Simulation summary

Task: estimate the r²SCAN result for Ti on Hf's site next to interstitial N in monoclinic HfO2 (space group P21/c) (net spin 0 μB at charge -1 and 1 μB at charge -2, in a metastable form at charge -1) (remark: one charge is never the lowest (negative U); such energies were too low in their lab check).
Answer: vertical optical emission energy, conduction band to defect, charge -1 before capture 0.19 eV and vertical photoionization energy for electron emission from charge state -2 1.86 eV